Simulation summary

| compound | symmetry | case | functional | remark | result |
|---|---|---|---|---|---|
| rhombohedral Ag8In3Sn intermetallic | #160 | under uniaxial strain of +3% in the [0001] direction | r2SCAN meta-GGA | doubtful | density of states within about 0.4 eV of the Fermi energy 0.337 states/eV per atom |
| rhombohedral CrMgO6PbZn | #146 | - | PBEsol+DMFT | - | max. long-lived d moment (PM state) 0.121 μB; max. instantaneous d moment 1.765 μB |
| trigonal S2Te4Ti2W | #156 | at the lattice parameters of WMo2S2Te4 | r2SCAN+D3(BJ) | - | density of states within about 0.2 eV of the Fermi energy 0.637 states/eV per atom |
| triclinic C6H4S4 | #2 | pressure: 1 GPa | HSE06+D3(BJ) | doubtful | effective mass of electrons 2.24 mₑ |
| monoclinic cobalt ruthenium palladium germanide CoRu2PdGe4 | #6 | - | r2SCAN meta-GGA | - | density of states within about 0.2 eV of the Fermi energy 0.292 states/eV per atom; spin polarization near the Fermi level -13.87 %; largest local spin magnetic moment μ_spin 0.771 μB |
| monoclinic Al5GaN2PSb3 | #8 | - | SevenNet-0 (machine-learned potential) | - | compression modulus 63 GPa |
| SnSi3 | P-4m2 | - | MACE-MPA-0 (machine-learned potential) | - | E_f 0.11 eV per atom |
| monoclinic Pu | #11 | - | OFR2 | doubtful | density of states within about 0.4 eV of the Fermi energy 2.313 states/eV per atom; spin polarization near the Fermi level 2.41 %; largest local spin magnetic moment μ_spin 2.983 μB |
| Mo2WCo5Ni4 | Pmm2 | - | r2SCAN meta-GGA | - | unit-cell parameter a 3.537 Å; cell parameter along the b axis 3.645 Å; cell parameter along the c axis 10.63 Å; ρ 10.96 g cm⁻³; ⟨dNN⟩ 2.488 Å; minimum first-shell coordination distance d_min of Ni 2.488 Å |
| orthorhombic Cd3Hg2Se4Te | #44 | - | SevenNet-l3i5+D3(BJ) (machine-learned potential) | - | compression modulus 45 GPa |
| cubic zirconium indium bismuth arsenide Zr12In2BiAs | #202 | - | GGA-PBEsol | - | E_f -0.33 eV per atom |
| hexagonal tungsten niobium selenide W3NbSe8 | #187 | - | r2SCAN+D3(BJ) | - | average volume per atom 20.9 Å³/atom |
| trigonal uranium bismuth oxide UBi2O6 | #164 | +2% (0001) biaxial strain | GGA-PBEsol | doubtful: two programs disagree under PBEsol | reciprocal of the direction-averaged inverse hole effective mass 1.617 mₑ |
| monoclinic C2H8BrN | #12 | - | vdW-DF | - | effective mass of electrons 0.97 mₑ |
| tetragonal cadmium hafnium fluoride CdHfF6 | #123 | -1.5% (001) biaxial strain | DFT-LDA | - | E_strain 7.541 meV atom⁻¹; average in-plane stress (tensile positive) -4.366 GPa |
| tetragonal gold aluminum titanium selenide AuAlTiSe4 | #82 | - | r2SCAN meta-GGA | - | average volume per atom 25.7 Å³/atom |
| tetragonal Ni5Co2Sn intermetallic | #139 | - | HSE06 hybrid DFT | - | density of states within about 0.2 eV of the Fermi energy 0.374 states/eV per atom; spin polarization near the Fermi level -35.58 %; largest local spin magnetic moment μ_spin 2.224 μB |
| rhombohedral IrCo4Al2 intermetallic | #160 | - | GGA-PBEsol | - | average volume per atom 11.9 Å³/atom |
| monoclinic titanium platinum cobalt silicide TiPtCo2Si4 | #6 | - | GGA-PBEsol | - | density of states within about 0.2 eV of the Fermi energy 0.597 states/eV per atom |
| trigonal SSe5Ti2V | #156 | at the lattice parameters of Hf2VSSe5 | DFT-LDA | - | theoretical energy gap 0.00 eV |
| trigonal Cd4Hg2S3Se3 | #156 | - | HSE06 hybrid DFT | - | theoretical energy gap 0.97 eV |
| triclinic C14H4Cl6N4 | #2 | - | rVV10 | without LO-TO splitting | highest-frequency Γ mode without LO–TO splitting 3109 1/cm |
| monoclinic barium strontium zinc oxide BaSrZn4O6 | #12 | - | evGW0@PBEsol | - | theoretical direct gap Eg,dir 3.089 eV |
| monoclinic Cd2Cu4S2Se6SiSn | #8 | under uniaxial strain of +2% in the [001] direction | r2SCAN meta-GGA | - | E_strain 1.835 meV atom⁻¹; uniaxial tensile stress (negative in compression) 1.327 GPa |